Q: What does HSE give for La2GaGe (lanthanum gallium germanide) (Fm-3m, No. 225)?
A: The calculated energy gap is 0.00 eV.